First-principles data

Sc4PtAg3 in P4/mmm by AM05 (remark: doubtful: it includes the strain energy of another functional's geometry) → formation enthalpy -0.52 eV atom⁻¹
Al2CS in P-4m2 by DFT-HSE06 (remark: doubtful: it includes the strain energy of another functional's geometry) → formation enthalpy -0.64 eV atom⁻¹
Mg2AsN3 in Cmc21 by AM05 (remark: doubtful: it includes the strain energy of another functional's geometry) → formation enthalpy -0.55 eV atom⁻¹
BiGaAs2 in R3m by rev-vdW-DF2 → formation enthalpy 0.05 eV atom⁻¹
AlLiF6 in Fm-3m by RPA@r2SCAN (remark: doubtful: a missing or small moment may come from starting with too little spin, or none) → formation enthalpy -2.39 eV atom⁻¹
La2Ru3Pd4 in Fmmm by MACE-MPA-0 (machine-learned potential) → formation enthalpy -0.33 eV atom⁻¹
LiAlSn2O6 in Pmm2 by SevenNet-l3i5 (machine-learned potential) → formation enthalpy -1.74 eV atom⁻¹
RuGaO3 in R-3 by DFT-PBEsol → formation enthalpy -1.31 eV atom⁻¹
Fe3PtNi4 in C2/m by DFT-r2SCAN (remark: doubtful: it includes the strain energy of another functional's geometry) → formation enthalpy -0.15 eV atom⁻¹
gamma′-Ni3Al by DFT-HSE06 → formation enthalpy -0.47 eV atom⁻¹ [observed: formation enthalpy -36.6 kcal/mol (L1_2)]
Hf2V3Cu in R-3m by PET-OMat-S (machine-learned potential) → formation enthalpy -0.02 eV atom⁻¹
Zr6CrAs2 in P-62m by optB88-vdW (remark: doubtful: it includes the strain energy of another functional's geometry) → formation enthalpy -0.59 eV atom⁻¹